Calculated properties

- clean molybdenum (110) versus OH-terminated amorphous SiO2 (4.1 OH/nm²), initial uptake of tetrakis(dimethylamido)molybdenum after the inhibitor aniline (100 Pa; a full layer wherever it stays), precursor at 10 Pa: transition-state theory on r2SCAN+rVV10 (no better than guessing on published processes) (remark: this method missed its lab check on sticking probabilities; first steps on ideal surfaces, not a film's selectivity; one patch of a glass that a learned potential made; the slab has a lower form; this approach missed its lab check on selectivity; uptake on SiO2 may be too high) log10 of the uptake rate ratio of Mo(110) to SiO2 at 150 °C -20.3, log10 of the uptake rate ratio of Mo(110) to SiO2 at 250 °C -18.2, log10 of the uptake rate ratio of Mo(110) to SiO2 at 350 °C -16.8